Simulation summary

According to r²SCAN+rVV10 with HSE06 band edges, Ni incorporated on the Mo sublattice in 3R-moly disulfide (chemical potentials referenced to the elemental phases) (remark: not checked against measurements) has an E$_{form}$ (E$_{F}$ at midgap) of 4.54 eV and a stable charge state q at midgap E$_{F}$ of -1 e.

At the rev-vdW-DF2 with HSE06 band edges level, Sb incorporated on the Ge sublattice in zinc-blende Ge$_{0.5}$Si$_{0.5}$ (chemical potentials referenced to the elemental phases) (remark: not checked against measurements) shows an E$_{form}$ (E$_{F}$ at midgap) of 0.98 eV and a stable charge state q at midgap E$_{F}$ of 1 e.

According to r²SCAN+rVV10 with HSE06 band edges, Na incorporated on the In sublattice in ordered In$_{0.75}$Al$_{0.25}$As in P$\bar{4}$3m (ordered alloy, chemical potentials referenced to the elemental phases) (remark: not checked against measurements) has an E$_{form}$ (E$_{F}$ at midgap) of 1.93 eV and a stable charge state q at midgap E$_{F}$ of -1 e.

At the r²SCAN with HSE06 band edges level, a Ni interstitial defect in wurtzite indium mononitride (chemical potentials referenced to the elemental phases) (remark: an unsure finite-size correction; a lower state may be missing; not checked against measurements) shows an E$_{form}$ (E$_{F}$ at midgap) of 1.04 eV and a stable charge state q at midgap E$_{F}$ of 2 e.